First-principles data

Crystal; Space group; Method; Bulk modulus [GPa]
WMo3Ru4; P-6m2; MACE-MPA-0 (machine-learned potential); 276